First-principles data

Within PBE, Ta4Nb2CN2 (P1) (remark: doubtful: it includes the strain energy of another functional's geometry) is found to have a mixing enthalpy with respect to Cm Ta4Nb2N3 and Cm Ta4Nb2C3 of -27.10 meV/atom.